DFT results

compound, symmetry, system, method, result
As3 Ba1 Cu3 Sr2, R32, -, GGA-PBEsol, electronic DOS in a window of about ±0.4 eV centered on the Fermi energy 0.256 states/eV per atom; GH 39.62 GPa; Young's modulus (Voigt–Reuss–Hill average) 98.31 GPa; maximum zone-centre vibrational frequency of the computational cell 228.9 cm-1; enthalpy of mixing ΔH_mix from the P-6m2 end members SrCuAs and BaCuAs 9.074 meV/atom; isotropic Poisson ratio (VRH) 0.241
Ru2 Te3, R-3, -, HSE, electronic DOS in a window of about ±0.4 eV centered on the Fermi energy 0.429 states/eV per atom
La4Au2Ag3, P-3m1, "(10-10) surface, 8.8 Å film", GGA-PBEsol, E_surf 1.01 J m-2
Rh3 Si1 Y2, P63/mmc, -, PET-OMat-S (machine-learned potential), GH 52.44 GPa; Young's modulus (Voigt–Reuss–Hill average) 139.3 GPa; elastic stiffness c11 224.8 GPa; elastic stiffness c12 69.21 GPa; elastic stiffness c13 99.30 GPa; elastic stiffness c33 232.3 GPa